{"formula": "NbVO4", "sg": "Cmmm", "xc": "DFT-PBE", "volume [Å³/atom]": 11.2}
{"formula": "MnFeCoNi5", "sg": "Pmm2", "xc": "DFT-PBEsol", "volume [Å³/atom]": 10.7}
{"formula": "CuAu-ordered Ga0.5Al0.5N", "case": "-2% (001) biaxial strain", "xc": "vdW-DF", "volume [Å³/atom]": 11.3}
{"formula": "Au3Sn", "sg": "P-6m2", "case": "at 10 GPa", "xc": "DFT (LDA)", "volume [Å³/atom]": 17.4}